* HfMn2 (R-3m, #166): r2SCAN average volume of hafnium atoms by Bader partitioning 15.5 Å3, average volume of manganese atoms by Bader partitioning 15.6 Å3
* Ba3Rh4In4 (I-43m, #217): r2SCAN average volume of barium atoms by Bader partitioning 28.1 Å3, average volume of rhodium atoms by Bader partitioning 22.9 Å3, average volume of indium atoms by Bader partitioning 27.1 Å3
* AgRuCl6 (R-3): r2SCAN average volume of silver atoms by Bader partitioning 18.2 Å3, average volume of ruthenium atoms by Bader partitioning 12.1 Å3, average volume of chlorine atoms by Bader partitioning 26.0 Å3
* NiMn4O8 (C2/m, #12): r²SCAN+U average volume of nickel atoms by Bader partitioning 8.1 Å3, average volume of manganese atoms by Bader partitioning 7.6 Å3, average volume of oxygen atoms by Bader partitioning 12.9 Å3
* AgRh5Se8 (F-43m, #216): r2SCAN average volume of silver atoms by Bader partitioning 22.1 Å3, average volume of rhodium atoms by Bader partitioning 16.8 Å3, average volume of selenium atoms by Bader partitioning 22.5 Å3
* SrPdV2O8 (P-3m1, #164): r2SCAN average volume of strontium atoms by Bader partitioning 17.5 Å3, average volume of palladium atoms by Bader partitioning 10.7 Å3, average volume of vanadium atoms by Bader partitioning 7.8 Å3, average volume of oxygen atoms by Bader partitioning 16.1 Å3
* Y5Ir2In4 (Pbam, #55): r2SCAN average volume of yttrium atoms by Bader partitioning 16.7 Å3, average volume of iridium atoms by Bader partitioning 28.6 Å3, average volume of indium atoms by Bader partitioning 31.2 Å3
* C6H18Cl2N18NiO4 (P3, #143): r²SCAN+rVV10 average volume of nickel atoms by Bader partitioning 9.1 Å3, average volume of carbon atoms by Bader partitioning 6.5 Å3, average volume of oxygen atoms by Bader partitioning 15.8 Å3, average volume of nitrogen atoms by Bader partitioning 12.6 Å3, average volume of hydrogen atoms by Bader partitioning 3.6 Å3, average volume of chlorine atoms by Bader partitioning 19.1 Å3
* Ti5WRh4 (P4/mmm, #123): r2SCAN average volume of titanium atoms by Bader partitioning 9.6 Å3, average volume of tungsten atoms by Bader partitioning 21.1 Å3, average volume of rhodium atoms by Bader partitioning 20.1 Å3
* InGaSn6 (P4/mmm, #123): r2SCAN average volume of indium atoms by Bader partitioning 24.9 Å3, average volume of gallium atoms by Bader partitioning 21.8 Å3, average volume of tin atoms by Bader partitioning 27.1 Å3
* BaNiZrS3 (Cmcm): r2SCAN average volume of barium atoms by Bader partitioning 24.7 Å3, average volume of nickel atoms by Bader partitioning 12.5 Å3, average volume of zirconium atoms by Bader partitioning 12.8 Å3, average volume of sulfur atoms by Bader partitioning 24.7 Å3
* Y2MgCo2 (Immm, #71): r2SCAN average volume of yttrium atoms by Bader partitioning 17.6 Å3, average volume of magnesium atoms by Bader partitioning 8.9 Å3, average volume of cobalt atoms by Bader partitioning 28.5 Å3
* Cs2Ag2HfTe4 (C222, #21): r²SCAN+rVV10 average volume of cesium atoms by Bader partitioning 38.9 Å3, average volume of silver atoms by Bader partitioning 24.5 Å3, average volume of hafnium atoms by Bader partitioning 16.7 Å3, average volume of tellurium atoms by Bader partitioning 45.3 Å3
* EuZnAsF (P4/nmm, #129): r2SCAN average volume of europium atoms by Bader partitioning 18.8 Å3, average volume of zinc atoms by Bader partitioning 14.1 Å3, average volume of arsenic atoms by Bader partitioning 28.2 Å3, average volume of fluorine atoms by Bader partitioning 13.2 Å3
* V(SH)S (P21/m): r²SCAN+rVV10 average volume of vanadium atoms by Bader partitioning 9.6 Å3, average volume of hydrogen atoms by Bader partitioning 6.2 Å3, average volume of sulfur atoms by Bader partitioning 25.5 Å3
* Fr2MnF6 (Fm-3m): r²SCAN+U average volume of francium atoms by Bader partitioning 39.5 Å3, average volume of manganese atoms by Bader partitioning 6.2 Å3, average volume of fluorine atoms by Bader partitioning 15.6 Å3